Simulation summary

[r²SCAN+rVV10] BiPO4 [I4_1/amd, #141]: calculated density = 6.50 g cm⁻³, energy relative to the most stable decomposition products = 39 meV atom⁻¹, atomisation energy per atom = 5.03 eV per atom; vs observed: BiPO4 (P21/m): density 6.323 g/cm³
[PBEsol] ZnIr2Ta [I4/mmm, #139]: calculated density = 17.89 g cm⁻³, DOS(EF) = 0.28 per eV per atom
[r²SCAN+rVV10] CuI [Cmcm, #63]: calculated density = 5.80 g cm⁻³, energy relative to the most stable decomposition products = 85 meV atom⁻¹, atomisation energy per atom = 2.90 eV per atom; vs observed: CuI (F-43m): density 5.653 g/cm³ (288 K), cohesive energy 125 kcal/mol (thermochemical cycle)
[PBEsol] YLa3Sb2 [P-4m2, #115]: calculated density = 6.69 g cm⁻³, DOS(EF) = 1.01 per eV per atom
[r²SCAN] Mg2NaRbF6 [P4mm, #99]: calculated density = 3.56 g cm⁻³, energy relative to the most stable decomposition products = 31 meV atom⁻¹, atomisation energy per atom = 4.55 eV per atom
[r²SCAN] MAB phase Mo2AlB2 [Cmmm]: calculated density = 7.23 g cm⁻³, energy relative to the most stable decomposition products = 23 meV atom⁻¹, atomisation energy per atom = 5.91 eV per atom, DOS(EF) = 0.37 per eV per atom
[optB86b-vdW] Ta2TeSe [R3m, #160]: calculated density = 10.43 g cm⁻³, DOS(EF) = 0.339 per eV per atom
[r²SCAN+U+rVV10] alpha-Cr2O3: calculated density = 5.24 g cm⁻³, energy relative to the most stable decomposition products = -178 meV atom⁻¹; vs observed: density 5.2 g/cm³ (hexagonal)